Computed values

At the LAK level, Sc3Al2InN6 (space group P-1) (P-1 order with 36% unlike pairs) (remark: doubtful: it includes the strain energy of another functional's geometry) shows an energy relative to the ordered Cm structure of -8.299 meV/atom.

At the SevenNet-0 (machine-learned potential) level, GeSiN2O (space group P1) (P1 order with 62% unlike pairs) shows an energy relative to the ordered Cm structure of -4.779 meV/atom.